Q: What does r²SCAN give for orthorhombic magnesium pyrosulfate [Cmcm]?
A: The electronic permittivity by r2SCAN is 2.26.

Q: What does r²SCAN give for orthorhombic FeSeI [I212121]?
A: The largest altermagnetic splitting is 0.82 eV, the mean altermagnetic splitting is 0.130 eV and the lead of the best altermagnetic order over the best other is 33.0 meV per magnetic atom.

Q: What does r²SCAN give for tetragonal YNiBC [P4/nmm]?
A: The density is 5.88 g/cm³, the energy above competing phases is -28 meV/atom, the cohesive energy is 6.25 eV/atom and the states at Fermi level is 0.17 per eV per atom.

Task: estimate the HSE06 result for monoclinic KRhTlH7 [Cm].
Answer: computed least direct gap 3.38 eV